{"formula": "a shorted capacitor of polar (Pca21) Hf0.5Zr0.5O2 (001) between Ru(0001) electrodes", "case": "8 cation planes thick, ordered alloy, hcp Ru strained to fit the film, abrupt single-domain model, polarization counted from cubic fluorite, at the interface that the polarization points toward", "xc": "r2SCAN+rVV10", "remark": "not checked against measurements; the electrode is strained by up to 5.9%", "areal density of Hf(film)–Ru(electrode) contacts [per nm²]": 15.1, "smallest interatomic separation between film-side Hf and electrode-side Ru [angstrom]": 2.77, "average Hf(film)–Ru(electrode) contact distance [angstrom]": 3.17}